| Compound | Space group | Case | Method | Remark | Result | lab value |
|---|---|---|---|---|---|---|
| Heusler FeCo<sub>2</sub>Ga | - | - | r2SCAN | - | lattice constant a 5.669 Å; density 8.877 g/cm³; mean distance to the nearest neighbour 2.455 Å; shortest distance from Fe to its first shell of neighbours 2.455 Å; longest distance from Fe to its first shell of neighbours 2.455 Å | a = 5.737 Å (298 K) |
| La<sub>2</sub>CuSn<sub>6</sub> | Amm2 | +3% biaxial strain in the (001) plane | PET-OMAD-S (machine-learned potential) | - | energy relative to the unstrained cell 14.29 meV/atom; mean in-plane stress, positive in tension 2.768 GPa | - |
| Ti<sub>5</sub>CrMn<sub>6</sub> | Immm | at 2.5 GPa | PBEsol | - | volume 12 Å³ per atom | - |
| antiperovskite Ba3SnO | Pm-3m | -1.5% uniaxial strain along [001] | WC | - | energy relative to the unstrained cell 1.576 meV/atom; uniaxial stress, positive in tension -1.062 GPa | - |
| Fe<sub>7</sub>Co<sub>2</sub> | P-3m1 | +1.5% biaxial strain in the (0001) plane | PBEsol+SOC | - | density of states within about 0.2 eV of the Fermi level 0.628 states/eV per atom; largest spin moment on one atom 2.564 μB; largest orbital moment on one atom, in size 0.078 μB | - |
| C4H9As7 | P21/m | - | SevenNet-0 (machine-learned potential) | doubtful: it includes the strain energy of another functional's geometry | formation energy 0.2 eV per atom | - |
| Hf<sub>3</sub>ZrO<sub>8</sub> | P-42m | - | GW (G0W0@HSE06) | - | theoretical band gap 6.5 eV | - |
| PtZrSe<sub>3</sub>Te | Pm | +1.5% uniaxial strain along [001] | r2SCAN+rVV10 | - | volume 25 Å³ per atom | - |